rigid-ion Morse (force field) gives rhombohedral SrAl$_2$ZrO$_6$ in R32, no. 155 (P = 12 GPa) a V/N of 10 Å3/atom.